Computed values

quartz-type GeO₂, biaxial ε∥ = +1%, (101̄0) plane | PBE | total energy per atom referenced to zero strain 0.565 meV per atom | mean in-plane stress (negative in compression) 0.855 GPa
NaCl-type KH | GW (G₀W₀@LDA) | computed lowest direct bandgap 5.894 eV
cubic CdAg₂Mg (Fm3̄m) | r2SCAN | C44 55.28 GPa | isotropic Poisson ratio (VRH) 0.361
orthorhombic VNbHf₂Si₄ (Pmmm) | PET-OMAD-S (machine-learned potential) | wavenumber of the lowest-lying optical phonon at the Brillouin zone centre (negative if imaginary) -105.8 cm⁻¹
monoclinic Ta₃CN₂ (C2/m), under uniaxial strain of -0.5% in the [100] direction | optB88-vdW | DOS within ~0.4 eV of EF 0.361 states/eV per atom
monoclinic GeSi₃O₈ (C2/m), +1.5% (100) biaxial strain, out-of-plane dimension fixed | PBEsol | electron effective mass 0.40 m0
tetragonal GeWO₅ (I4mm), P = 3 GPa | PBEsol | cell volume per atom 15.7 Å^3/atom
trigonal MoWN₂ (P3m1) | SevenNet-0 (machine-learned potential) | ΔEf -0.23 eV atom⁻¹
tetragonal CuLaOTe (P4/nmm) | PBEsol | ΔEf -1.94 eV atom⁻¹
Pt3NiSi4 (Pm) | MACE-MPA-0 (machine-learned potential) | ΔEf -0.64 eV atom⁻¹
monoclinic Nb₅TaN₆ (Cm), biaxial ε∥ = +3%, (001) plane | PBE | longest center-to-vertex distance in the Ta coordination polyhedron 2.266 Å | ε⊥ (normal to the (001) plane) -1.822 %
monoclinic Li₄GeSiS₆ (Cm) | HSEsol | computed band-gap energy 3.35 eV
tetragonal InScYN₃ (I4mm), biaxial ε∥ = -3%, (100) plane | MACE-MPA-0 (machine-learned potential) | cell volume per atom 12.7 Å^3/atom
Sc3HfCu8 (R3m) | PET-OMat-S (machine-learned potential) | incompressibility 108 GPa
trigonal In₈Se₃S (P3m1) | PBE+D3(BJ) | theoretical density 6.308 g/cm3 | average nearest-neighbor distance 2.882 Å | cell length a 3.998 Å | lattice constant c 22.58 Å | average first-shell bond length around the In site 3.003 Å
YZnNi4 (Cmmm) | PBE (remark: without LO-TO splitting) | top zone-centre optical mode 297 cm⁻¹